{"formula": "monoclinic Ti4Co3NiSi4", "sg": "Pm", "xc": "PET-OMat-S (machine-learned potential)", "polycrystalline shear wave velocity [km s⁻¹]": 4.023, "ΘD (elastic) [K]": 565.7}
{"formula": "cubic LiBC4N4 (lithium tetracyanoborate)", "sg": "P-43m", "case": "point defect Ge(B), site fraction 1/4", "xc": "r²SCAN+rVV10", "total magnetic moment per cell [Bohr magnetons]": 1, "highest spin moment of any atom [Bohr magnetons]": 0.043}
{"formula": "tetragonal Ba8LaYO10", "sg": "P4", "xc": "r²SCAN", "formation enthalpy [eV atom⁻¹]": -2.89}
{"formula": "trigonal BaGa2Ge2", "sg": "P-3m1", "case": "(11-20) surface plane, t_film = 10.8 Å", "xc": "LDA", "average DOS within approximately ±0.2 eV of the Fermi level [states/eV per atom]": 0.115}
{"formula": "orthorhombic IrCo6Ni5", "sg": "Cmmm", "xc": "r²SCAN", "average DOS within approximately ±0.4 eV of the Fermi level [states/eV per atom]": 0.858, "spin polarization around the Fermi energy [%]": -63.20, "highest spin moment of any atom [Bohr magnetons]": 2.021}
{"formula": "cubic Mo3Al2C", "sg": "P4132", "case": "point defect Mn(Mo), site fraction 1/12", "xc": "OFR2", "average DOS within approximately ±0.4 eV of the Fermi level [states/eV per atom]": 0.607, "spin polarization around the Fermi energy [%]": 2.83, "total magnetic moment per cell [Bohr magnetons]": 3.002, "highest spin moment of any atom [Bohr magnetons]": 2.581}
{"formula": "monoclinic TaNbCo2", "sg": "P21/m", "case": "(010) surface plane, t_film = 7.8 Å", "xc": "LDA", "work function Φ [eV]": 4.67}
{"formula": "cubic Rb2ReBr6", "sg": "Fm-3m", "xc": "revTPSS", "remark": "not the ground state; doubtful: it includes the strain energy of another functional's geometry", "formation enthalpy [eV atom⁻¹]": -1.09}
{"formula": "monoclinic Sr2HfBiO6", "sg": "P21/c", "xc": "PBEsol", "formation enthalpy [eV atom⁻¹]": -2.61}
{"formula": "hexagonal CaZnGe", "sg": "P63/mmc", "case": "(11-20) surface plane, t_film = 4.2 Å", "xc": "vdW-DF3-opt1", "remark": "doubtful", "average DOS within approximately ±0.2 eV of the Fermi level [states/eV per atom]": 0.195}
{"formula": "CaTiIr2Ge", "sg": "I-4m2", "case": "(100) surface, 8.1 Å film", "xc": "HSE06", "work function Φ [eV]": 3.65}
{"formula": "trigonal Co2Ni2Cu", "sg": "P-3m1", "case": "(10-10) surface plane, t_film = 8.5 Å", "xc": "PBEsol", "work function Φ [eV]": 4.54}
{"formula": "rhombohedral BaCu4As2", "sg": "R-3m", "xc": "PBEsol", "average DOS within approximately ±0.4 eV of the Fermi level [states/eV per atom]": 0.286}
{"formula": "tetragonal Ti2FePtSb2", "sg": "I-42d", "xc": "PBEsol", "formation enthalpy [eV atom⁻¹]": -0.73}
{"formula": "cubic SnTe2 (tin ditelluride)", "sg": "Pa-3", "case": "point defect Se(Te), site fraction 1/16", "xc": "PBEsol", "remark": "doubtful: the average over energy may be far from the value at the Fermi level itself, and can even change the other way", "average DOS within approximately ±0.4 eV of the Fermi level [states/eV per atom]": 0.334}
{"formula": "TaAu5", "sg": "Amm2", "xc": "LDA", "remark": "doubtful: it includes the strain energy of another functional's geometry", "formation enthalpy [eV atom⁻¹]": 0.00}
{"formula": "Ga2AlP2As", "sg": "P1", "case": "neutral Ga vacancy (site 3 of 4), 24-atom cell, from the pure elements", "xc": "PBEsol+D3(BJ)", "remark": "doubtful: it includes the strain energy of another functional's geometry", "E_f [eV]": 4.11}
{"formula": "LaSF", "sg": "Pnma", "case": "Se substituting for S, 12.5% Se", "xc": "PBEsol", "unit-cell edge length a [Å]": 6.851, "cell parameter along the b axis [Å]": 4.181, "c-axis lattice parameter [Å]": 9.269, "doped-site bond distance d_avg, averaged over the 11 nearest neighbours [Å]": 3.273, "relative change in volume per atom [%]": 1.168}
{"formula": "tetragonal Ni3GeS4", "sg": "I-42m", "xc": "r²SCAN", "average DOS within approximately ±0.4 eV of the Fermi level [states/eV per atom]": 0.732}
{"formula": "orthorhombic YWN3", "sg": "Ama2", "case": "(010) surface plane, t_film = 7.2 Å", "xc": "optPBE-vdW", "calculated E_gap [eV]": 1.81}
{"formula": "monoclinic Ta2W2Se7Te", "sg": "Pm", "case": "point defect Fe(Ta) (next to 5 Se and 1 Te), site fraction 1/4", "xc": "r²SCAN+rVV10", "substitution energy E_sub [eV]": 2.26}
{"formula": "rhombohedral GeSi8C", "sg": "R3m", "case": "(11-20) surface plane, t_film = 3.7 Å", "xc": "r²SCAN", "CBM depth below vacuum [eV]": 4.60}
{"formula": "CsKMoOF5", "sg": "Imm2", "xc": "PET-OMat-S (machine-learned potential)", "frequency of the highest optical mode at Γ in the computed cell [1/cm]": 846.4}
{"formula": "tetragonal YBiSe", "sg": "P4/nmm", "xc": "TASK", "remark": "doubtful", "average DOS within approximately ±0.2 eV of the Fermi level [states/eV per atom]": 0.010}
{"formula": "monoclinic Sc8C2O", "sg": "C2/m", "case": "(110) surface plane, t_film = 11.2 Å", "xc": "HSEsol", "average DOS within approximately ±0.2 eV of the Fermi level [states/eV per atom]": 0.736}
{"formula": "trigonal Sn4Ge5Si7", "sg": "P3m1", "case": "neutral point defect V(Si) (site 2 of 7), supercell size: 48 atoms", "xc": "PBEsol", "remark": "doubtful: the moment doesn't fit the electron count, so bands are partly filled on this k-mesh", "calculated electronic gap between occupied and empty levels [eV]": 0.000}
{"formula": "NbW2ReSe8", "sg": "Imm2", "case": "neutral Re-on-W antisite, 24-atom cell", "xc": "LDA", "calculated widest DOS gap near the Fermi level EF [eV]": 0.453, "calculated electronic gap between occupied and empty levels [eV]": 0.000}
{"formula": "tetragonal Y2SbTe", "sg": "P4/mmm", "xc": "PET-OMAD-S (machine-learned potential)", "remark": "without LO-TO splitting", "highest optical phonon frequency at Γ [1/cm]": 181}
{"formula": "La3AuZn2", "case": "film with its surfaces parallel to the (110) planes, ~8 Å thick, outermost Au replaced by Cu", "xc": "HSE06", "calculated E_gap [eV]": 0.00}
{"formula": "monoclinic Ba2Sr3Ca4", "sg": "C2/m", "xc": "MACE-MPA-0 (machine-learned potential)", "average volume per atom [Å^3/atom]": 51.1}
{"formula": "Sn4Ge6SiC", "sg": "Cm", "xc": "optB86b-vdW", "remark": "doubtful: it includes the strain energy of another functional's geometry", "alloy formation enthalpy from the Imm2 parent compounds Sn2Ge3C and Sn2Ge3Si [meV/atom]": 7.232}
{"formula": "VRuCoGa", "sg": "P4mm", "case": "neutral V-on-Ru antisite, 32-atom cell", "xc": "r²SCAN", "remark": "doubtful", "maximum atomic displacement in the host lattice [Å]": 0.053}